Computed values

## CsCl-type CsBr
r2SCAN results
lattice constant a: 4.325 Å
density: 4.367 g/cm³
mean distance to the nearest neighbour: 3.746 Å
shortest distance from Cs to its first shell of neighbours: 3.746 Å
longest distance from Cs to its first shell of neighbours: 3.746 Å
observed: a = 4.29 Å (CsCl type (B2), 298 K), density = 4.45 g/cm³ (CsCl structure, 293 K, X-ray)